Simulation summary

| formula | symmetry | system | method | result |
|---|---|---|---|---|
| tetragonal KMg4Bi3 | P4/mmm, tetragonal | - | r2SCAN | unit cell dimension a 4.777 Å; c-axis lattice parameter 11.29 Å |
| D024 TiPt3 | P6_3/mmc, hexagonal | Li dopant on a Pt site (site 2 of 2), 1/24 substitution | r2SCAN | unit cell dimension a 5.539 Å; c-axis lattice parameter 9.038 Å; relative change in volume per atom -0.546 % |
| rhombohedral Ba4N2FBr | R-3m, rhombohedral | - | r2SCAN | unit cell dimension a 4.067 Å; c-axis lattice parameter 43.59 Å |
| tetragonal ZrS | P4/nmm, tetragonal | Mg dopant on a Zr site, 1/16 substitution | r2SCAN | unit cell dimension a 3.617 Å; c-axis lattice parameter 5.525 Å; average bond length at the dopant site (6 nearest neighbors) 2.564 Å; relative change in volume per atom 0.474 % |
| tetragonal CaV2O4 | I4_1/amd, tetragonal | Cr dopant on a vanadium site, 1/8 substitution | r2SCAN | unit cell dimension a 6.024 Å; c-axis lattice parameter 9.199 Å; average bond length at the dopant site (6 nearest neighbors) 2.017 Å; relative change in volume per atom -0.267 % |
| trigonal Sc3CoGa3Ge2 | P31m, trigonal | Cu dopant on a Ge site, 1/6 substitution | r2SCAN | unit cell dimension a 6.609 Å; c-axis lattice parameter 3.944 Å; average bond length at the dopant site (9 nearest neighbors) 2.682 Å; relative change in volume per atom -0.637 % |
| rhombohedral Hf2TiTe6 | R-3, rhombohedral | - | r2SCAN+D3(BJ) | unit cell dimension a 6.772 Å; c-axis lattice parameter 20.12 Å |
| trigonal HfTa3C2 | P-3m1, trigonal | - | r2SCAN | unit cell dimension a 6.294 Å; c-axis lattice parameter 5.027 Å |
| TiPt2Se3Te3 | P3m1 | - | r2SCAN+D3(BJ) | unit cell dimension a 3.853 Å; c-axis lattice parameter 16.53 Å |
| Mg2TiIr5B2 | P4/mbm | Zr substituting for Ti, 1 in 4 | r2SCAN | unit cell dimension a 9.507 Å; c-axis lattice parameter 2.960 Å; average bond length at the dopant site (8 nearest neighbors) 2.682 Å; relative change in volume per atom 1.504 % |
| Co2Pt2NiAl | - | (110)-oriented film, ~8 Å thick | PBEsol | unit cell dimension a 3.806 Å; unit-cell parameter b 10.25 Å; average distance from each atom to its closest neighbor 2.450 Å; thickness d from the bottommost to the topmost atom 6.134 Å |
| GaAlN2 | Pna21 | - | r2SCAN | unit cell dimension a 5.448 Å; unit-cell parameter b 6.286 Å; c-axis lattice parameter 5.094 Å; density ρ 4.748 g cm⁻³; average distance from each atom to its closest neighbor 1.901 Å; minimum distance between any two atoms 1.883 Å |
| KRhTe2 | P-3m1 | Ru substituting for Rh, 1 in 9 | r2SCAN | unit cell dimension a 4.095 Å; c-axis lattice parameter 7.779 Å; average bond length at the dopant site (6 nearest neighbors) 2.708 Å; relative change in volume per atom -0.024 % |
| trigonal Ga2AlNP2 | P3m1, trigonal | In dopant on an Al site (next to 1 N), 25% In doping | r2SCAN | unit cell dimension a 3.666 Å; c-axis lattice parameter 18.17 Å; average distance from the impurity site to its closest neighbour 2.165 Å; relative change in volume per atom 2.482 % |
| trigonal CaAg2Se2 | P-3m1, trigonal | Cd dopant on an Ag site, 1/12 substitution | r2SCAN | unit cell dimension a 4.337 Å; c-axis lattice parameter 7.219 Å; average bond length at the dopant site (7 nearest neighbors) 2.884 Å; relative change in volume per atom 1.409 % |
| rhombohedral WSi4C5 | R3m, rhombohedral | - | r2SCAN | unit cell dimension a 3.090 Å; c-axis lattice parameter 39.38 Å |
| FeAuSb4 | P21/c | - | PBEsol | unit cell dimension a 6.393 Å; unit-cell parameter b 6.405 Å; c-axis lattice parameter 6.449 Å; density ρ 9.318 g cm⁻³; average distance from each atom to its closest neighbor 2.531 Å; conventional-cell β 92.94 ° |
| SnTaO3 | C2 | - | r2SCAN | unit cell dimension a 5.292 Å; unit-cell parameter b 9.215 Å; c-axis lattice parameter 7.056 Å |
| orthorhombic PbO2 | Pnma, orthorhombic | Cd dopant on a Pb site, 6.25% Cd doping | r2SCAN | unit cell dimension a 8.083 Å; unit-cell parameter b 3.517 Å; c-axis lattice parameter 5.624 Å; average bond length at the dopant site (7 nearest neighbors) 2.309 Å; relative change in volume per atom -0.064 % |
| monoclinic ordered InGa0.5Al0.5S3 | C2/c, monoclinic | - | HSE06 | unit cell dimension a 11.62 Å; unit-cell parameter b 15.69 Å; c-axis lattice parameter 6.006 Å; density ρ 3.674 g cm⁻³; average distance from each atom to its closest neighbor 2.376 Å; conventional-cell β 121.1 ° |
| trigonal HfVGaN | P-3m1, trigonal | - | r2SCAN | unit cell dimension a 3.100 Å; c-axis lattice parameter 13.04 Å |
| orthorhombic IrIn2O6 | Pnnm, orthorhombic | - | r2SCAN | unit cell dimension a 4.976 Å; unit-cell parameter b 5.472 Å; c-axis lattice parameter 8.704 Å |
| hexagonal ZrMo3S8 | P-6m2, hexagonal | Bi dopant on a Mo site (site 2 of 2), 1/9 substitution | r2SCAN+D3(BJ) | unit cell dimension a 3.335 Å; c-axis lattice parameter 24.44 Å; average bond length at the dopant site (6 nearest neighbors) 2.720 Å; relative change in volume per atom 3.730 % |
| rhombohedral ordered GaP0.5As0.5 | R3, rhombohedral | Hg dopant on a Ga site (site 3 of 4), 12.5% Hg doping | r2SCAN | unit cell dimension a 9.627 Å; c-axis lattice parameter 11.95 Å; average bond length at the dopant site (4 nearest neighbors) 2.597 Å; relative change in volume per atom 1.994 % |
| body-centered cubic V | - | Ag substitutional, 1/54 substitution | r2SCAN | unit cell dimension a 2.988 Å; average bond length at the dopant site (8 nearest neighbors) 2.715 Å; relative change in volume per atom 0.628 % |
| tetragonal WPd2Ag | P4/mmm, tetragonal | - | r2SCAN | unit cell dimension a 2.795 Å; c-axis lattice parameter 7.952 Å; density ρ 13.49 g cm⁻³; average distance from each atom to its closest neighbor 2.745 Å; minimum distance between any two atoms 2.729 Å |
| cubic CaPtGe | P2_13, cubic | - | r2SCAN | unit cell dimension a 6.461 Å; density ρ 7.580 g cm⁻³; average distance from each atom to its closest neighbor 2.645 Å; minimum distance between any two atoms 2.380 Å |
| Ni2MoGe3 | Pmc21 | Al substituting for Ge (next to 4 Mo and 2 Ni), 1 in 12 | r2SCAN | unit cell dimension a 3.548 Å; unit-cell parameter b 8.878 Å; c-axis lattice parameter 5.345 Å; average bond length at the dopant site (6 nearest neighbors) 2.524 Å; relative change in volume per atom -0.013 % |
| monoclinic ordered Mg0.875Zn0.125O | Cm, monoclinic | - | r2SCAN | unit cell dimension a 21.06 Å; unit-cell parameter b 3.280 Å; c-axis lattice parameter 5.673 Å |
| triclinic MgAlGaS2Se2 | P1, triclinic | - | HSE06 | unit cell dimension a 5.649 Å; unit-cell parameter b 5.682 Å; c-axis lattice parameter 6.530 Å; density ρ 3.390 g cm⁻³; average distance from each atom to its closest neighbor 2.332 Å; Ga–neighbour distance averaged over the 4 closest atoms 2.357 Å |
| orthorhombic Cs2Cu2ZrTe4 | C222, orthorhombic | Sc dopant on a Zr site, 1/4 substitution | r2SCAN | unit cell dimension a 6.319 Å; unit-cell parameter b 15.37 Å; c-axis lattice parameter 6.325 Å; average bond length at the dopant site (4 nearest neighbors) 2.748 Å; relative change in volume per atom -0.171 % |
| tetragonal SrMg2SnSi | I4mm, tetragonal | Ga dopant on a Sn site, 1/5 substitution | r2SCAN | unit cell dimension a 4.601 Å; c-axis lattice parameter 11.74 Å; average bond length at the dopant site (5 nearest neighbors) 2.729 Å; relative change in volume per atom -1.745 % |